According to HSE06, Cl on O's site next to Y on Al's site in α-Al2O3 in R-3c (charge +2, spin 1/2, about C1 symmetry, nucleus: Y with 9 O at 2.07 to 3.01 Å and 1 Cl at 2.55 Å, part of the defect, 4.1 Å from the atom with the most spin) has a net spin within the atom's Voronoi cell of 0.009 electrons, a s-orbital spin population in the atom's PAW sphere of 0.001 electrons, a p-projected spin magnetization within the atom's PAW sphere of 0.013 electrons, an atomic d spin population ρ$_{d}$ (PAW sphere) of 0.011 electrons and a f-orbital spin population in the atom's PAW sphere of 0.003 electrons. At the r2SCAN-D4//ωB97X-D3(BJ) level, the post-reaction complex for the gas-phase ligand metathesis WBr₅ + SiH(CH₃)₃ → WHBr₄ + SiBr(CH₃)₃ (doublet) (remark: not checked against measurements; strong spin-orbit coupling is left out) shows a H − H(separated reactants) at 298 K of -52.3 kJ/mol. According to HSE06, the Si$_{Y}$-O$_{i}$ complex in C-type yttrium oxide (lowest formation energy configuration for each q) (remark: the pair may not be bound; not checked against measurements) has an ε(1-/3-) − E$_{v}$ of 5.28 eV, a pressure coefficient of the (-1/-3) transition level relative to the valence band maximum of 20 meV/GPa and a pressure coefficient of E$_{C}$ − ε(-1/-3) of 9 meV/GPa. At the r2SCAN molecular dynamics level, one impact of a neutral 50 eV Ar atom on non-crystalline SiO$_{2}$ with 2.1 O–Si(CH3)3 and 2.1 OH per nm² (projectile launched perpendicular to the surface, aimed to miss hydrogen at height 1.5 Å by 1.65 Å and oxygen at depth 1.2 Å by 0.92 Å, 0 K substrate, negative depths lie above the highest host atom) (remark: the slab is thin for this impact; one trajectory, not a mean; a learned potential made the glass) shows a projectile depth d(t = 26.2 fs) of -0.10 angstrom, a projectile depth d(t = 29.8 fs) of 0.37 angstrom, a projectile depth d(t = 73.1 fs) of 3.74 angstrom, a projectile depth d(t = 162.6 fs) of 6.74 angstrom, a projectile depth d(t = 278.9 fs) of 10.26 angstrom and a projectile depth d(t = 393.7 fs) of 14.00 angstrom. At the PW6B95-D3(BJ)//ωB97X-D3(BJ) level, the gas-phase addition WOCl4 + HBr → W(OH)BrCl4 (remark: not checked against measurements) shows an enthalpy of reaction at 298 K of 24.3 kJ/mol. According to G0W0@ωB97X-D3(BJ)//ωB97X-D3(BJ), gaseous AlCl2(NH3) (name: amminedichloroaluminium) (remark: not checked against measurements) has a BE of occupied level 7 (levels counted from the highest, degeneracies grouped) of 15.9 eV, a BE of occupied level 8 (levels counted from the highest, degeneracies grouped) of 19.2 eV, a BE of occupied level 9 (levels counted from the highest, degeneracies grouped) of 24.2 eV and a BE of occupied level 10 (levels counted from the highest, degeneracies grouped) of 30.4 eV. According to HISS + one-dimensional multiphonon theory with HSE06 coupling, In$_{Hf}$ in ferroelectric orthorhombic hafnium oxide (N↑ − N↓ equivalent to 0 μB at q = -1 and 1 μB at q = -2) (remark: one charge is never the lowest (negative U); from an extrapolated curve; such values missed their lab check badly, and real capture can be far faster) has a direct nonradiative multiphonon electron capture cross section at T = 300 K, initial charge state -1 of 1.2e-20 cm². According to RPBE, CdPt$_{2}$Ca$_{2}$ in No. 71 (remark: not checked against measurements) has a ballistic-limit conductance per cross-sectional area, current crossing the (001) plane of 0.356 ×10¹⁵ S/m², a ballistic-limit conductance per cross-sectional area, current crossing the (100) plane of 0.536 ×10¹⁵ S/m², a ballistic-limit conductance per cross-sectional area, current crossing the (010) plane of 0.527 ×10¹⁵ S/m², a ballistic-limit conductance per cross-sectional area, current crossing the (110) plane of 0.546 ×10¹⁵ S/m², a ballistic-limit conductance per cross-sectional area, current crossing the (101) plane of 0.535 ×10¹⁵ S/m² and a ballistic-limit conductance per cross-sectional area, current crossing the (011) plane of 0.490 ×10¹⁵ S/m². At the ωB97M-V//ωB97X-D3(BJ) level, the product complex of the gas-phase protolysis InCp + CH3SH → In(CH3S) + CpH (spin singlet) (remark: not checked against measurements) shows a H − H(separated reactants) at 298 K of 20.2 kJ/mol. At the rev-vdW-DF2 on r2SCAN+rVV10 geometries level, single Y atom on free-standing ML 1T-PtSe$_{2}$ with a top-bottom Se vacancy pair at the shortest possible separation (remark: the same calculation in r2SCAN+rVV10 missed its lab check; a lower state that displaces an atom of the sheet isn't counted) shows a binding energy at the most stable site, relative to the free atom (positive = bound) of 6.86 eV and an energy relative to an adatom on the pristine sheet at its deepest site of -2.59 eV. According to RPBE, a supported Sn_2 cluster on bare WC(0001), W-terminated (lowest-energy isomer identified, without surface reaction) (remark: the same calculation in r2SCAN+rVV10 missed its lab check) has a cluster binding energy per atom vs. separated adatoms on the surface (positive = bound) of 0.29 eV, a detachment energy of one atom to an isolated adatom of 0.58 eV and a binding energy per atom relative to free atoms (positive = bound) of 3.71 eV. According to HSE06 on r2SCAN geometries, an O atom (bonded to 3 In and 1 Zn; 2.99 Å from the defect) at an O vacancy holding two H (charge 0; as two H on metals; the missing O was bonded to 2 In and 2 Zn; nearest metals Zn at 2.0 Å, In at 2.1 Å, Zn at 2.5 Å, In at 2.7 Å and In at 3.4 Å) in amorphous In-Zn oxide (In:Zn = 1:1) (remark: such values missed their lab check; a learned potential made the glass; the structure isn't a minimum in HSE06) has a nuclear quadrupole coupling constant C_Q of ¹⁷O of 3.78 MHz. According to HISS, the Zn$_{Si}$-Co$_{i}$ complex in silicon (N↑ − N↓ equivalent to 1 μB at q = 0 and 2 μB at q = -1) (remark: the spin is unsure; from an extrapolated curve; such barriers missed their lab check, and real ones can be far lower) has a height of the crossing point above the initial-state minimum in the configuration coordinate diagram, hole capture at q = -1 of 0.38 eV. According to CCSD(T)//ωB97X-D3(BJ), the gas-phase dissociation La(NH2)(OEt)2 → La(OEt)2 + NH2 (remark: not checked against measurements) has a bond dissociation energy (BDE) at 0 K of 3.82 eV. At the rev-vdW-DF2 level, HCOO adsorbed on N(CH$_{3}$)$_{2}$-precovered Mo(110) with 2.7 N(CH$_{3}$)$_{2}$ per nm² (A = 1.12 nm²) (remark: this method missed its lab check on clean surfaces) shows an energy of formation from H$_{2}$O(g), CH$_{4}$(g) and H$_{2}$(g) of -0.27 eV and a change in adsorption energy relative to the clean surface (positive = weaker binding) of -0.11 eV. At the HSE06 level, the F$_{O}$-Ti$_{Hf}$ complex in HZO in No. 7 (polar orthorhombic phase, Hf and Zr in alternate (001) planes, charge +2, spin 1/2, on the O site with 1 Hf and 2 Zr at a mean 2.11 Å, about C1 symmetry, nucleus: Zr with 7 O at 2.02 to 2.36 Å, 2.36 Å from the atom with the most spin) shows a net spin within the atom's Voronoi cell of -0.004 electrons, a s-orbital spin population in the atom's PAW sphere of -0.001 electrons and an atomic d spin population ρ$_{d}$ (PAW sphere) of -0.003 electrons. At the RPBE//r2SCAN+rVV10 level, the reaction CH3* + H* → CH4(g) (recombinative desorption) at two bonded surface atoms (C-CH3 and C-H) on diamond (110) face with all other surface sites capped by H atoms (surface supercell of 1.07 nm²) (remark: not checked against measurements) shows a reaction energy to the separated products of 1.11 eV, a ΔE$_{rxn}$ (adsorbed products, before desorption) of 1.18 eV and an energy of desorption of the gaseous product of -0.07 eV. According to HSE06 (partly with r2SCAN force constants) + T-matrix and Boltzmann transport, Cr$_{i}$ in zinc blende GeSi (ordered cell, 1 × 10²⁰ defects per cm³, each with charge +1 and 5 unpaired electrons, no phonon scattering by free carriers) (remark: the same calculation in r2SCAN missed its lab check on dopants that give free carriers; leaves out scattering by the defect's spin or reorientation; the real, disordered material conducts heat much less well) has a mean phonon-defect scattering rate τ⁻¹ at a frequency of 0.5 THz of 0.0071 ns⁻¹, a mean phonon-defect scattering rate τ⁻¹ at a frequency of 1 THz of 0.15 ns⁻¹, a mean phonon-defect scattering rate τ⁻¹ at a frequency of 1.5 THz of 1.2 ns⁻¹, a mean phonon-defect scattering rate τ⁻¹ at a frequency of 2 THz of 9.5 ns⁻¹, a mean phonon-defect scattering rate τ⁻¹ at a frequency of 3 THz of 50 ns⁻¹ and a mean phonon-defect scattering rate τ⁻¹ at a frequency of 4 THz of 41 ns⁻¹. At the HSE06//r2SCAN+rVV10 level, initially clean α-MoO$_{3}$(010) after 1:2 replacement of oxygen by chlorine (0.8 O nm⁻² replaced) (cell area 1.29 nm²) (remark: a rebuilt layer, which a real surface needn't reach; the slab may be too thin) shows an energy of the highest occupied electronic state in the slab's upper half, with the vacuum level at zero of -9.36 eV and a LUMO level of the upper half of the slab relative to vacuum of -5.99 eV. According to binary-encounter-Bethe (BEB) theory on G0W0 levels//ωB97X-D3(BJ), gaseous Ni(C2H4)(CO)2 (name: dicarbonyl(ethylene)nickel) (remark: not checked against measurements) has an ionization rate constant K$_{iz}$ for Maxwellian electrons at T$_{e}$ = 2 eV of 5.3e-16 m³/s, an ionization rate constant K$_{iz}$ for Maxwellian electrons at T$_{e}$ = 3 eV of 3.4e-15 m³/s, an ionization rate constant K$_{iz}$ for Maxwellian electrons at T$_{e}$ = 5 eV of 1.9e-14 m³/s and an ionization rate constant K$_{iz}$ for Maxwellian electrons at T$_{e}$ = 10 eV of 9.8e-14 m³/s. According to rev-vdW-DF2, the reaction Al(EtCp)Cl2* → AlCl2* + (EtCp)* on Al/Ru-terminated RuAl(110) (remark: this method missed its lab check; an adsorbate's ring lies on the surface, and has nearly left its metal) has a forward barrier E$_{a}$,fwd, referenced to the adsorbed reactant of 0.38 eV. According to DD-PBE0 on HSE06 geometries, the Mg$_{Si}$-O$_{i}$ complex in beta-silicon nitride (charge -1, spin 1/2, about Cs symmetry, nucleus: O with 1 N at 1.34 Å and 1 Mg at 2.25 Å, part of the defect and with the most spin) has a ¹⁷O A$_{iso}$ of -39.5 MHz, an A$_{dip}$(¹⁷O) (A∥ = A$_{iso}$ + 2A_dip) of -102 MHz, a ¹⁷O nuclear quadrupole coupling e²Qq/h of 16.7 MHz and a net spin within the atom's Voronoi cell of 0.596 electrons. At the r2SCAN level, Sc on Si's site next to Ti on Si's site in 4H-SiC in P63mc (4H polytype, charge -1, on the Si site with 4 C at 1.88 to 1.89 Å) (remark: such values missed their lab check) shows an initial-state C 1s BE shift vs. pristine bulk (one atom, 1.3 Å from defect center) of -1.33 eV, an initial-state C 1s BE shift vs. pristine bulk (one atom at 2.5 Å from the defect center, lower-valued of 2 distinct environments there) of -0.75 eV, a C 1s BE shift vs. defect-free bulk in the initial-state approximation (single atom 2.5 Å from the defect centre, higher-valued of 2 environments at this distance) of -0.69 eV, an initial-state C 1s BE shift vs. pristine bulk (one atom at 2.6 Å from the defect center, lower-valued of 2 distinct environments there) of -1.32 eV, a C 1s BE shift vs. defect-free bulk in the initial-state approximation (single atom 2.6 Å from the defect centre, higher-valued of 2 environments at this distance) of -1.22 eV and an initial-state Si 2p BE shift vs. pristine bulk (one atom at 2.7 Å from the defect center, lower-valued of 2 distinct environments there) of -0.53 eV. At the HSE06 on r2SCAN geometries level, an O atom (bonded to 1 In and 3 Ga; 3.67 Å from the defect) at interstitial H (charge -1; as a hydroxyl; nearest metals Ga at 2.3 Å, In at 2.7 Å, In at 2.8 Å, In at 3.1 Å and Ga at 3.2 Å) in amorphous In-Ga-Zn oxide (In:Ga:Zn = 2:3:1) (remark: such values missed their lab check; a learned potential made the glass; it may ionize in a larger cell; metals trap two of the electrons, and in HSE06 such forms are almost never as stable as charge +1) shows a nuclear quadrupole coupling constant C_Q of ¹⁷O of 3.39 MHz.